Simulation summary

[MACE-MPA-0 (machine-learned potential)] Cr3FeAl4 (space group P4/mmm) (remark: not the ground state): isotropic shear modulus μ (Hill approximation) = 59.11 GPa, VRH-averaged elastic modulus E = 149.7 GPa, single-crystal elastic constant C11 = 133.8 GPa, single-crystal elastic constant C12 = 83.16 GPa, single-crystal elastic constant C13 = 96.23 GPa, single-crystal elastic constant C33 = 149.6 GPa
[MACE-MPA-0 (machine-learned potential)] La₄Sc₃InO₁₂ (space group P-1): isotropic shear modulus μ (Hill approximation) = 72.78 GPa, VRH-averaged elastic modulus E = 188.3 GPa, Poisson's ratio from the Hill-averaged bulk and shear moduli = 0.294, longitudinal sound velocity vl (polycrystalline) = 6.435 km/s, polycrystalline transverse sound velocity = 3.477 km/s, θD^el = 482.2 K